Computed values

Q: What does r2SCAN+rVV10//rev-vdW-DF2 give for the reaction ScCp2Cl* → Sc(cyclo[CCHCHCHCH])CpCl* + H* on Al/Sc-terminated Al3Sc(111) precovered with 15.3 Al per nm² (2.03 nm² cell) (remark: the same calculation in rev-vdW-DF2 missed its lab check on clean surfaces' barriers; the surface itself rearranges; the layer rearranges into a higher form than its reference, and a lower one may exist)?
A: The transition-state energy relative to the adsorbed reactant is 1.37 eV.

Q: What does RPBE//rev-vdW-DF2 give for the reaction Ir(hfac)(CO)2* → Ir(hfac)(CO)* + CO* on Ir(111) precovered with 6.2 CH3 per nm² (1.61 nm² cell, hfac: hexafluoroacetylacetonate) (remark: the reactant is unbound in this method, so this means little)?
A: The transition-state energy relative to the adsorbed reactant is 0.27 eV.

Q: What does optB88-vdW//rev-vdW-DF2 give for the reaction Ru(CH3)Cp(CO)2* → RuCp(CO)2* + CH3* on Ru(0001) precovered with 7.5 CO per nm² (1.59 nm² cell) (remark: the same calculation in rev-vdW-DF2 missed its lab check on clean surfaces' barriers)?
A: The transition-state energy relative to the adsorbed reactant is 0.48 eV, the apparent activation barrier, referenced to the gas-phase reactant is -1.74 eV and the ΔEa,app (covered − clean), with gas-phase reference states is 0.46 eV.

Task: estimate the RPBE//rev-vdW-DF2 result for the reaction MoCp2Cl* → MoCp2* + Cl* on Mo(110) (remark: an adsorbate's ring lies on the surface, and has nearly left its metal).
Answer: transition-state energy relative to the adsorbed reactant 0.05 eV

Q: What does rev-vdW-DF2 give for the elementary step cyclo[CH(CH₂CH₃)CH₂CH₂CH₂CH₂]_ads → cyclo[C(CH₂CH₃)CH₂CH₂CH₂CH₂]_ads + H_ads at the Al-terminated NiAl(100) surface (remark: this method missed its lab check; further bonds break past the saddle)?
A: The transition-state energy relative to the adsorbed reactant is 1.13 eV and the apparent activation barrier, referenced to the gas-phase reactant is 0.58 eV.

Task: estimate the RPBE//rev-vdW-DF2 result for the reaction SiCl3* → SiCl2* + Cl* on Ni-terminated δ-Ni2Si(100) (axes b < a < c) precovered with 5.7 SiCl per nm² (1.05 nm² cell) (remark: the layer rearranges into a higher form than its reference, and a lower one may exist).
Answer: transition-state energy relative to the adsorbed reactant 0.13 eV, transition-state energy relative to the separately adsorbed products 0.94 eV and ΔEa,app (covered − clean), with gas-phase reference states 1.59 eV

Q: What does rev-vdW-DF2 give for the Si₂Cl₆* → SiCl₂SiCl₃* + Cl* step on a CoSi(100) slab with Co/Si termination and 2.6 acac per nm² already adsorbed (1.56 nm² cell, acac: acetylacetonate) (remark: this method missed its lab check on clean surfaces' barriers; getting through the layer probably has a higher barrier)?
A: The transition-state energy relative to the adsorbed reactant is 0.81 eV and the apparent activation barrier, referenced to the gas-phase reactant is 0.28 eV.

Q: What does RPBE//rev-vdW-DF2 give for the elementary step CH₃CCCCH₂* → CH₃CC* + CH₂C* on RhAl(110) (Al/Rh termination) precovered with 4.9 AlCl per nm² (in-plane cell area 1.01 nm²) (remark: an adsorbed state may be short-lived)?
A: The transition-state energy relative to the adsorbed reactant is 0.96 eV.

Task: estimate the optB88-vdW//rev-vdW-DF2 result for the reaction RhCl3* → RhCl2* + Cl* on Rh(111) precovered with 11.9 H per nm² (1.01 nm² cell) (remark: the same calculation in rev-vdW-DF2 missed its lab check on clean surfaces' barriers).
Answer: transition-state energy relative to the adsorbed reactant 0.27 eV and apparent activation barrier, referenced to the gas-phase reactant -3.48 eV

Q: What does optB88-vdW//rev-vdW-DF2 give for the conversion of adsorbed Hf(NH₃)F₂ to adsorbed Hf(NH₂)(HF)F on the Hf/N-terminated HfN(100) surface (remark: the same calculation in rev-vdW-DF2 missed its lab check; the path's real top is probably higher; probably too high; only an estimate, as no saddle converged)?
A: The transition-state energy relative to the adsorbed reactant is 2.62 eV.

Task: estimate the RPBE//rev-vdW-DF2 result for the reaction Cu(Me-amd)* → Cu* + Me-amd* on Al-terminated θ-CuAl2(001) precovered with 2.2 Me-amd per nm² (1.83 nm² cell, Me-amd: N,N'-dimethylacetamidinate) (remark: the surface itself rearranges; it may split as it lands; the layer has a lower arrangement that the search missed; the saddle has no imaginary mode on a rigid slab; the top lies below the separated reactants or products).
Answer: transition-state energy relative to the adsorbed reactant -0.09 eV

Task: estimate the RPBE//rev-vdW-DF2 result for the surface reaction CHCC* → CCC* + H* on aluminum-terminated D023-ZrAl₃(110).
Answer: transition-state energy relative to the adsorbed reactant 1.21 eV